CoCuNiRu(100) surface (I-4m2), 5.3 Å thick film | PBEsol | mean distance to the nearest neighbour: 2.447 Å | distance between the film's outermost nuclei: 3.636 Å | shortest distance between two atoms: 2.406 Å